orthorhombic Rb4P21I (Cmcm, #63) / r²SCAN+rVV10 / linear pressure coefficient of Eg: -153 meV/GPa / calculated band gap volume deformation potential: 2.48 eV / calculated volume deformation potential of the minimum direct band gap: 1.58 eV / modulus of hydrostatic compression: 16.2 GPa
monoclinic InSb2Se (P2_1/m, #11) / r²SCAN+rVV10 / CIELAB lightness L*: 79 / a*: -1 / b*: -3 / CIELAB chroma: 3
Zr6CON (P42nm) / r²SCAN / real part ε1 of the complex permittivity for 633 nm light: 2.5 / imaginary part of the dielectric function at 633 nm: 14
tetragonal AlZn2Ni3 (P4/mmm, #123) / r²SCAN / reflectance dip wavelength: 400 nm / reflectivity at the bottom of the spectral dip: 31 %
orthorhombic AlLiCs2Sb2 (Ibam, #72) / r²SCAN + SOC / spin splitting of the valence band: 0.00 meV / α (VB spin splitting): 0.00 eV Å / conduction-band spin splitting: 0.00 meV / k-linear conduction-band spin-splitting coefficient: 0.00 eV Å
KLiTeCl6 (P312) / r²SCAN+rVV10 / hole effective mass in the ab plane: 16 m_0 / c-axis hole effective mass: 9.0 m_0
hexagonal GaRuHf (P-62m, #189) / r²SCAN / Ga 4p orbital occupancy per atom: 2.2 / occupied Ga 4p band centre relative to EF: -3.05 eV
rhombohedral IrAg2KCl6 (R-3, #148) / r²SCAN+rVV10 / hole effective mass in the ab plane: 2.4 m_0 / c-axis hole effective mass: 9.1 m_0